Computed values

* AgGa6Sn (P4/mmm, No. 123), neutral vacant Sn site, 32-atom cell, from the pure elements: HSE06 (remark: doubtful: it includes the strain energy of another functional's geometry) E_form 0.33 eV
* Ba5BiAs2 (I4/mcm, No. 140), neutral vacant Ba site (4-fold site), 32-atom cell, from the pure elements: vdW-DF-cx (remark: doubtful: it includes the strain energy of another functional's geometry) E_form 1.51 eV